Simulation summary

We ran PBE on GaZr (P-6m2) (on the lattice of HfZr) and found that its lowest optical phonon at the zone centre (negative if imaginary) is 66.24 cm⁻¹.
We ran r²SCAN on ThPt2Ge2 (P4/nmm, No. 129) and found that its volume is 19.1 Å³/atom.
We ran LDA on HfVO4 (Pc, No. 7) (remark: doubtful: it includes the strain energy of another functional's geometry) and found that its energy of formation is -3.30 eV/atom.
When AlGaAs2 (P-4m2, No. 115) (on the lattice of AlGaP2) is calculated with PET-OMAD-S (machine-learned potential) (remark: without LO-TO splitting), the top optical phonon is 413 cm-1.
We ran r²SCAN on Si4GeC3 (P-43m, No. 215) (remark: doubtful) and found that its density of states within about 0.2 eV of the Fermi level is 0.100 states/eV per atom.
When LaMn2SbBi (P3m1, No. 156) is calculated with optB88-vdW, the net moment is 0.03 μB/atom.
We ran LDA on Li2TaNbO6 (R3, No. 146) (+0.75% shear strain between [11-20] and [0001]) and found that its mean electron mass is 1.21 m_e.
When Cd6HgTe7 (R3m, No. 160) is calculated with PBE, the lattice constant a is 4.686 Å, the lattice constant c is 80.26 Å, the density is 5.772 g/cm³ and the mean distance to the nearest neighbour is 2.867 Å.